First-principles data

Formula & Space group & Functional & Imaginary dielectric function ε_2 (interband only) at 3 eV & Imaginary dielectric function ε_2 (interband only) at 5 eV \\
\hline
In₄Ag₂Sc & P4/mmm, tetragonal & DFT (r2SCAN) & 17 & 4.4 \\